First-principles data

r2SCAN+rVV10 gives the reaction Hf-O + H2 → Hf-H + H-O of one molecule with one Hf-O bond in a-Hf$_2$Si$_2$O$_5$N$_2$ (at one 2.11 Å bond picked as typical, with the attacked Hf bonded to 4 O and 2 N, and the leaving O to 1 Si and 2 Hf at angles of 97° and 100° to the bond, with the molecule beside it, before it reacts) (remark: a learned potential made the glass; other bonds change too) a net Bader charge of the hafnium atom under attack of 2.53 e, a partial charge (Bader) on the leaving O of -1.47 e, a Bader charge on the attacking H atom of the molecule of -0.04 e and a Bader charge of the transferred hydrogen of 0.06 e.